Calculated properties

Task: estimate the r2SCAN result for Y3Pd2Si3 (Cmcm) (remark: without LO-TO splitting).
Answer: ω_max(Γ) 347 cm-1

Q: What does r²SCAN+rVV10 give for ScInS3 (Cmc21) (remark: without LO-TO splitting)?
A: The ω_max(Γ) is 372 cm-1.

Task: estimate the r2SCAN result for Li2PtO3 (C2/m) (remark: without LO-TO splitting).
Answer: ω_max(Γ) 606 cm-1

Task: estimate the r2SCAN result for Ti3TaC4 (Cmmm) (remark: without LO-TO splitting).
Answer: ω_max(Γ) 774 cm-1

Task: estimate the r2SCAN result for HoScS3 (Pnma) (remark: without LO-TO splitting).
Answer: ω_max(Γ) 362 cm-1